| Crystal | Symmetry | Theory | Result |
|---|---|---|---|
| Au2GeBi | R3m, No. 160 | r²SCAN | real dielectric function ε1(633 nm) -21; Im(ε) at 633 nm 27 |
| Ca3CoRhO6 | C2/c, No. 15 | r2SCAN+U | mean atoms-in-molecules (AIM) charge on Ca 1.59 e; mean atoms-in-molecules (AIM) charge on Co 1.34 e; mean atoms-in-molecules (AIM) charge on Rh 1.48 e; mean atoms-in-molecules (AIM) charge on O -1.26 e |
| SmPdP | P6_3/mmc, No. 194 | r²SCAN | small-sphere absorption in water over the 400–700 nm range 16 μm²/μm³; small-sphere absorption in water over the 700–1350 nm range 3.2 μm²/μm³ |
| Mg2Ir3Sn | P-3m1 | r²SCAN | plasma energy 5.80 eV; square root of the mean-square Fermi velocity 10.2 ×10⁵ m/s; figure of merit ρ0λ 15.3 ×10⁻¹⁶ Ω m²; min. plasma freq. 5.45 eV; highest plasma frequency ωp in any direction 5.96 eV; best-axis ρλ 14.4 ×10⁻¹⁶ Ω m² |